{"formula": "Au3Cu4", "sg": "Imm2", "case": "+2% biaxial strain in the (001) plane", "xc": "DFT-PBEsol", "remark": "doubtful", "average in-plane stress (tensile positive) [GPa]": 2.500}
{"formula": "Au2In6Sn", "sg": "No. 164", "case": "+1.2% biaxial strain parallel to (0001)", "xc": "DFT (r2SCAN)", "average in-plane stress (tensile positive) [GPa]": 1.230}
{"formula": "Sn2Ge2SeSTe2", "sg": "No. 6", "case": "+1.5% biaxial strain parallel to (001)", "xc": "DFT (LDA)", "average in-plane stress (tensile positive) [GPa]": 0.847}
{"formula": "Ge7Si9", "sg": "Pm", "case": "+2.4% biaxial strain in the (010) plane", "xc": "DFT-PBEsol", "average in-plane stress (tensile positive) [GPa]": 4.239}
{"formula": "GdCu5", "sg": "No. 191", "case": "+2% biaxial strain parallel to (0001)", "xc": "MACE-MPA-0 (machine-learned potential)", "average in-plane stress (tensile positive) [GPa]": 3.069}
{"formula": "bixbyite In2O3", "sg": "Ia-3", "case": "-3% biaxial strain in the (001) plane", "xc": "DFT-PBEsol", "average in-plane stress (tensile positive) [GPa]": -7.702}
{"formula": "Ge2SiN4", "sg": "No. 9", "case": "+1.5% biaxial strain parallel to (100)", "xc": "DFT-PBEsol", "average in-plane stress (tensile positive) [GPa]": 6.043}
{"formula": "SnSi3O8", "sg": "No. 5", "case": "+1.5% biaxial strain parallel to (001)", "xc": "MACE-MPA-0 (machine-learned potential)", "average in-plane stress (tensile positive) [GPa]": 1.182}
{"formula": "Ge2Ga2Te5", "sg": "No. 164", "case": "+1.2% biaxial strain parallel to (0001)", "xc": "rVV10", "average in-plane stress (tensile positive) [GPa]": 0.765}
{"formula": "AgCuNiSn", "sg": "No. 216", "case": "biaxially strained by +1.5% in the (001) plane, cell otherwise fixed", "xc": "DFT-PBE", "remark": "doubtful", "average in-plane stress (tensile positive) [GPa]": 3.363}
{"formula": "SnSiO4", "sg": "No. 173", "case": "-3% biaxial strain parallel to (0001)", "xc": "rigid-ion Morse (force field)", "average in-plane stress (tensile positive) [GPa]": -1.616}
{"formula": "Ba2SrPbO", "sg": "No. 123", "case": "biaxially strained by +3.6% in the (001) plane, cell otherwise fixed", "xc": "DFT-PBEsol", "average in-plane stress (tensile positive) [GPa]": 2.699}
{"formula": "Ba2SnTiO6", "sg": "P4/mmm", "case": "-3% biaxial strain in the (001) plane, other dimensions held", "xc": "DFT-PBE", "average in-plane stress (tensile positive) [GPa]": -12.65}
{"formula": "RuPt4", "sg": "No. 139", "case": "+1.5% biaxial strain parallel to (001)", "xc": "DFT-PBE", "average in-plane stress (tensile positive) [GPa]": 4.638}
{"formula": "Au4InBi", "sg": "No. 146", "case": "-4.5% biaxial strain parallel to (0001)", "xc": "DFT (r2SCAN)", "average in-plane stress (tensile positive) [GPa]": -6.892}
{"formula": "Ta3NbN4O4", "sg": "No. 8", "case": "+3% biaxial strain parallel to (001)", "xc": "DFT (r2SCAN)", "average in-plane stress (tensile positive) [GPa]": 12.88}